Simulation summary

transition-state theory on HSE06-D3(BJ)//r2SCAN+rVV10 run on amorphous SiO2 with a free OH density of 1.4 nm⁻², etch step (*O)3Si(OH) + H2O(g) + H2O(g) → (*O)2Si(OH)2 + *OH + H2O(g) (H2O breaking the Si-O back bond, with a second H2O as the proton's relay), at the Si atom initially coordinated to four O atoms at 1.62, 1.64, 1.64 and 1.66 Å, breaking the 1.66 Å bond, 1.45 nm² supercell (remark: r2SCAN+rVV10 missed its lab check on barriers; a higher saddle may lie on the way; one patch of a glass that a learned potential made; one site of one small amorphous model; the barrier may be largely the molecule's release from another site; the surface is metastable, as it has a lower form) finished: log10 of the rate constant in s⁻¹ for passage from the adsorbed state through the TS at 25 °C = -13.4, log10 of the rate constant in s⁻¹ for passage from the adsorbed state through the TS at 250 °C = -2.0, log10 of the rate constant in s⁻¹ for passage from the adsorbed state through the TS at 600 °C = 4.1